DFT results

formula  symmetry  system  theory  result  lab value
Sb$_{3}$PTe$_{6}$  #11  -  HSE06+D3  mean atomic volume 30.5 A^3/atom  -
Tl$_{2}$Mn$_{3}$F$_{8}$  #12  -  r²SCAN+U  B$_{0}$ 38 GPa  -
KLuGe2O6  C2/c  -  HSE  computed minimum direct band gap 5.42 eV  -
LuBiTe3  R-3m  neutral Te vacancy  r²SCAN+rVV10  vacancy-induced change in total magnetic moment 0.00 Bohr magnetons  -
Mg$_{6}$Sn$_{2}$Ge  #164  (0001) facet  RPBE  E$_{ads}$(H) from RPBE 0.72 eV  -
Sr$_{3}$Rh$_{2}$Sn$_{7}$  #65  (010) facet  r²SCAN  WF 2.42 eV  -
Mn$_{16}$TiSi$_{15}$O$_{48}$  #1  -  r²SCAN+U  volumetric mass density 3.81 g/cm^3; energy above the lowest-energy combination of other phases 9 meV per atom  -
L12 MnZn$_{3}$  -  -  r²SCAN  largest site-resolved magnetic moment 3.55 Bohr magnetons; μ$_{0M}$ 0.00 T; absolute value of the spin polarization at E$_{F}$ 0.00 %; energy of the lowest non-ferromagnetic order relative to the ferromagnetic state -39 meV per magnetic atom  MnZn3 (α): ordered moment 2.5 μB (for Mn, neutron diffraction)